{"formula": "Ca₄Zr₃TaN₈", "sg": "R3̄m", "case": "tungsten dopant on a zirconium site, substituted fraction x = 1/6", "xc": "r2SCAN", "average DOS within approximately ±0.4 eV of the Fermi level [states/eV per atom]": 0.205}
{"formula": "Ga₂Al₄N₃P₃", "sg": "P3m1", "case": "tellurium dopant on a phosphorus site (next to 4 Ga), substituted fraction x = 1/12", "xc": "optPBE-vdW", "remark": "doubtful: it includes the strain energy of another functional's geometry", "ΔE_sub [eV]": 1.87}
{"formula": "SrNi₂ZnF₈", "sg": "Cmmm", "case": "sulfur dopant on a fluorine site (next to 2 Ni and 1 Zn), substituted fraction x = 1/32", "xc": "PBEsol", "ΔE_sub [eV]": 3.33}
{"formula": "ordered In₀.₇₅Ga₀.₂₅Se", "sg": "Cm", "case": "lead dopant on an indium site (site 3 of 3), substituted fraction x = 1/12", "xc": "HSE06+D3(BJ)", "remark": "doubtful", "total spin moment per cell [Bohr magnetons]": 0.000, "maximum atom-resolved spin moment [Bohr magnetons]": 0.000}
{"formula": "scheelite-type YVO₄", "case": "tellurium dopant on a vanadium site, substituted fraction x = 1/4", "xc": "M06-2X", "remark": "doubtful", "calculated largest gap near E_F [eV]": 4.865, "experimental value": "undoped YVO4 (I41/amd): band gap 3.7 eV (phosphor host, Eu activated)"}
{"formula": "Hf₃Zn₂", "sg": "P4/mmm", "case": "(1 1 0) facet, t_film = 6.8 Å", "xc": "r2SCAN+SOC", "average DOS within approximately ±0.2 eV of the Fermi level [states/eV per atom]": 0.878}
{"formula": "CdSnGe2O6", "sg": "C2/c", "xc": "SevenNet-l3i5 (machine-learned potential)", "formation energy per atom [eV/atom]": -1.42}
{"formula": "ordered Cs₀.₄Li₀.₆At", "sg": "C2/m", "case": "(0 1 0) facet, t_film = 4.8 Å", "xc": "r2SCAN", "γ_surf [J/m2]": 0.11}
{"formula": "Pb₂Cd₂Sn₄Te₇S", "sg": "Cm", "xc": "LDA", "calculated band-gap energy [eV]": 0.00}
{"formula": "CdZn₅S₃Se₃", "sg": "Cm", "case": "aluminum dopant on a zinc site (site 3 of 5), substituted fraction x = 1/15", "xc": "r2SCAN+D4", "calculated largest gap near E_F [eV]": 2.069, "calculated gap between the highest occupied and lowest unoccupied levels [eV]": 0.000}
{"formula": "Hf2Zn2Ga", "sg": "Cmmm", "xc": "r2SCAN", "atomic volume [Å3/atom]": 17.0}
{"formula": "VNiP", "sg": "P-62m", "case": "O substituting for P (3-fold site), 1 in 9", "xc": "PBEsol", "ΔE_sub [eV]": 1.60}
{"formula": "La2MoO6", "sg": "I41/acd", "case": "Pt substituting for Mo, 1 in 4", "xc": "r2SCAN", "remark": "doubtful: a label or description may not fit the structure that was computed", "mean dopant–neighbour distance over the 4 closest atoms [Å]": 1.887}
{"formula": "BaSrNiO₄", "sg": "Cmcm", "xc": "PBEsol", "atomic volume [Å3/atom]": 13.3}
{"formula": "ordered CdS₀.₄Te₀.₆", "sg": "Imm2", "case": "(1 0 0) facet, t_film = 6.6 Å", "xc": "r2SCAN", "γ_surf [J/m2]": 0.33}
{"formula": "Mg4IrZn", "sg": "I4/mcm", "case": "Cu substituting for Ir, 1 in 8", "xc": "TM", "average DOS within approximately ±0.4 eV of the Fermi level [states/eV per atom]": 0.405}
{"formula": "ZrS", "case": "slab model of the (100) surface, about 9 Å thick, with tellurium in place of the outermost sulfur", "xc": "HISS", "calculated band-gap energy [eV]": 0.00}
{"formula": "MgScIr2Ga2", "case": "(11-20) film, about 9 Å thick", "xc": "TM", "calculated band-gap energy [eV]": 0.00}
{"formula": "GeI2", "sg": "P-3m1", "case": "sheet, 4 layers", "xc": "HSE06", "calculated band-gap energy [eV]": 2.65}
{"formula": "Cs₂LiSb", "sg": "Cmcm", "xc": "r2SCAN", "median of the energy distribution of optical transitions [eV]": 3.134}
{"formula": "V₂TiMoO₈", "sg": "Immm", "case": "(0 1 0) facet, t_film = 9.8 Å", "xc": "HSE06", "vacuum work function [eV]": 5.22}
{"formula": "AuNi₃Sn₃", "sg": "Cm", "case": "(0 1 0) facet, t_film = 8.0 Å", "xc": "PBEsol", "γ_surf [J/m2]": 1.31}
{"formula": "Li₂BaSrP₂", "sg": "C2/m", "xc": "PBEsol", "atomic volume [Å3/atom]": 23.0}
{"formula": "Nb2Mn3Ge", "sg": "R-3m", "case": "neutral Mn vacancy, 24-atom cell", "xc": "revTPSS", "average DOS within approximately ±0.4 eV of the Fermi level [states/eV per atom]": 1.053, "spin polarization near the Fermi level [%]": 19.62, "maximum atom-resolved spin moment [Bohr magnetons]": 2.013}
{"formula": "hexagonal TaB₂", "xc": "r2SCAN+SOC", "average DOS within approximately ±0.4 eV of the Fermi level [states/eV per atom]": 0.324}
{"formula": "Sc₄ZrZn", "sg": "P4/mmm", "case": "(1 1 0) facet, t_film = 6.8 Å", "xc": "HSE06", "remark": "doubtful: it includes the strain energy of another functional's geometry", "γ_surf [J/m2]": 1.35}
{"formula": "MgZrRhAl", "sg": "F4̄3m", "case": "mercury dopant on an aluminum site, substituted fraction x = 1/8", "xc": "r2SCAN", "calculated largest gap near E_F [eV]": 0.624, "calculated gap between the highest occupied and lowest unoccupied levels [eV]": 0.000}
{"formula": "WSe₆ICl₆", "sg": "P1̄", "case": "sulfur dopant on a selenium site (site 3 of 3), substituted fraction x = 1/12", "xc": "r2SCAN+D3(BJ)-ATM+SOC", "average DOS within approximately ±0.4 eV of the Fermi level [states/eV per atom]": 0.445}
{"formula": "K2TlPO4", "sg": "Imm2", "xc": "PBEsol", "remark": "without LO-TO splitting", "maximum zone-center phonon frequency (no LO-TO splitting) [cm-1]": 992}
{"formula": "CuIn₂S₂Se₂", "sg": "C2", "case": "arsenic dopant on a selenium site, substituted fraction x = 1/10", "xc": "N12", "remark": "doubtful: it includes the strain energy of another functional's geometry", "ΔE_sub [eV]": 0.95}
{"formula": "Ba₃Rh₇B₂", "sg": "C2/m", "xc": "HSE06", "average DOS within approximately ±0.4 eV of the Fermi level [states/eV per atom]": 0.451}
{"formula": "ReOF₂", "sg": "C2/m", "xc": "LDA", "average DOS within approximately ±0.2 eV of the Fermi level [states/eV per atom]": 0.212}